Crystal  Symmetry  Case  Method  Result
Al$_{20}$Si$_{4}$P$_{15}$  I$\bar{4}$m2, tetragonal  -  DFT-r2SCAN  volume 20.8 Å^3/atom
Rb$_{8}$OF$_{6}$  Fm$\bar{3}$m, cubic  -  a learned potential, quasi-harmonic to first order, on a structure that the potential relaxed and DFT didn't  average linear thermal expansion coefficient at 300 K (machine-learning potential) 32.0 ppm/°C; Grüneisen parameter γ at 300 K (MLIP) 1.34; α$_{V}$ K$_{T}$ (300 K, ML potential) 2.22 MPa/K; MLIP-predicted coefficient of thermal expansion α$_{a}$ at 300 K 32.0 ppm/°C; b-axis CTE at 300 K (ML potential) 32.0 ppm/°C; axial thermal expansivity (1/c)(dc/dT) at 300 K from an ML potential 32.0 ppm/°C
SrV$_{2}$O$_{6}$  Pnma, orthorhombic  -  DFT-r2SCAN  shear modulus G 45 GPa; Young's modulus 116 GPa
RbSbS$_{2}$  C2/c, monoclinic  -  r2SCAN+rVV10  volumetric mass density 3.56 g/cm³; formation energy ΔE$_{cp}$ relative to the most competing phases 15 meV per atom; cohesive energy of the solid 3.30 eV atom⁻¹
ScAsTe$_{3}$  Pnma, orthorhombic  -  DFT-HSE06  computed bandgap 0.78 eV
Mg$_{2}$ZnV$_{2}$O$_{8}$  P2$_{1}$, monoclinic  -  Boltzmann equation in the hybrid HSE06  off-diagonal share of the phonon thermal conductivity at 300 K calculated with HSE06 20 %; κ$_{ph}$ anisotropy ratio (max/min, 300 K, HSE06-BTE) 1.71; phonon thermal conductivity κ$_{ph}$ in the direction where it is lowest, from the Boltzmann equation with HSE06 at 300 K 1.74 W m⁻¹ K⁻¹; mean phonon Γ/ω (HSE06, 300 K) 3.1 %; average κ$_{L}$ at 300 K (HSE06, BTE) 2.29 W m⁻¹ K⁻¹
Fr$_{2}$GeO$_{3}$  C2/m, monoclinic  -  DD-RSH-CAM with spin-orbit coupling  computed DD-RSH-CAM minimum direct gap minus fundamental gap 0.06 eV
NaNiAl$_{4}$As$_{2}$  R$\bar{3}$m, rhombohedral  spin-orbit: if heavy  phonons alone in r2SCAN, at 300 K  intrinsic (phonon-limited) resistivity ρ at 300 K 21.71 μΩ-cm; electronic mean free path ℓ at T = 300 K from r²SCAN, with any spin–orbit coupling correction included 20.0 nm
Te$_{4}$S  C2, monoclinic  temperature: 300, bands: hse06, carriers: electrons, doping: 19  phonons at Γ and the response to a field (r2SCAN+rVV10)  static dielectric constant ε$_{s}$ (AMSET input) 29.0; effective polar phonon frequency in energy units 13 meV
Pb$_{2}$TiSnO$_{6}$  R3, rhombohedral  -  r2SCAN with the gap of HSE06, with independent particles  imaginary refractive index k of the film at 633 nm 0.00; film RI at 633 nm 2.49
CsAl$_{5}$S$_{8}$  I$\bar{4}$m2, tetragonal  -  DFT-r2SCAN  net spin moment 0.00 μB per atom
TlGa3Al4I16  P1  -  DFT-r2SCAN  volumetric mass density 3.95 g/cm³; formation energy ΔE$_{cp}$ relative to the most competing phases -1 meV per atom; cohesive energy of the solid 2.57 eV atom⁻¹
Cu$_{3}$GaS$_{4}$ (221)  P$\bar{4}$3m, cubic  -  DFT-r2SCAN  surface formation energy 0.63 J/m^2
Li$_{5}$Sn$_{2}$Bi  P4/mmm, tetragonal  -  r2SCAN+rVV10  volumetric mass density 5.14 g/cm³; formation energy ΔE$_{cp}$ relative to the most competing phases 39 meV per atom; cohesive energy of the solid 2.64 eV atom⁻¹; total density of states (TDOS) at E$_{F}$ 0.19 per eV per atom
VW$_{2}$B$_{6}$  R$\bar{3}$m, rhombohedral  -  DFT-r2SCAN  E$_{f}$ -0.49 eV atom⁻¹
InAl4BiSb4  P3m1  -  r2SCANh  net spin moment 0.00 μB per atom